Ni4Mo3WSe16 (C2) by r2SCAN meta-GGA -> density of states within about 0.4 eV of the Fermi level 0.591 states/eV per atom
PuIn2 (Cmmm), +2.25% isotropic strain within the (100) plane by HSE06 hybrid DFT (remark: not the ground state) -> density of states within about 0.4 eV of the Fermi level 0.424 states/eV per atom
ordered Hf0.5Ti0.5Ag5 (I4/mmm), [001] axis strained uniaxially by +1% by r²SCAN+rVV10 -> density of states within about 0.4 eV of the Fermi level 0.542 states/eV per atom, energy relative to the unstrained cell 0.375 meV/atom, uniaxial stress, positive in tension 0.571 GPa
YCo2Si2 (Fmmm), in the UCo2Si2 lattice by MS0 -> density of states within about 0.4 eV of the Fermi level 0.381 states/eV per atom
AgMnTiS4 (Imma), +1.5% isotropic strain within the (001) plane by r2SCAN meta-GGA -> density of states within about 0.4 eV of the Fermi level 0.289 states/eV per atom, largest spin moment on one atom 3.822 μB, energy relative to the unstrained cell 1.878 meV/atom, mean in-plane stress, positive in tension 0.872 GPa
MnGaGe (P4/nmm), spin-polarized, FM by DFT-LDA -> density of states within about 0.4 eV of the Fermi level 0.658 states/eV per atom, spin polarisation near the Fermi level -13.93 %
NpZn3 (Pm-3m) by DFT-LDA (remark: not the ground state) -> density of states within about 0.4 eV of the Fermi level 2.507 states/eV per atom, largest spin moment on one atom 3.524 μB
Fe12Co3Ni (Pm-3m) by DFT-LDA -> density of states within about 0.4 eV of the Fermi level 0.857 states/eV per atom, spin polarisation near the Fermi level -18.70 %, largest spin moment on one atom 2.590 μB
spinel MgTi2O4, -2.4% isotropic strain within the (111) plane by GFN1-xTB (tight binding) -> density of states within about 0.4 eV of the Fermi level 1.049 states/eV per atom, energy relative to the unstrained cell 7.401 meV/atom, mean in-plane stress, positive in tension -5.861 GPa
Sc3RhCo2 (P4/mmm) by DFT (PBEsol) -> density of states within about 0.4 eV of the Fermi level 0.495 states/eV per atom
Ni9ZnSb2 (P4/mmm) by r2SCAN meta-GGA -> density of states within about 0.4 eV of the Fermi level 0.585 states/eV per atom, spin polarisation near the Fermi level -18.99 %, shear modulus (Hill average) 85.57 GPa, Young's modulus (Hill average) 222.8 GPa, elastic constant C11 285.7 GPa, elastic constant C12 133.6 GPa
TaSi5CGe5 (P3m1) by GFN1-xTB (tight binding) -> density of states within about 0.4 eV of the Fermi level 0.729 states/eV per atom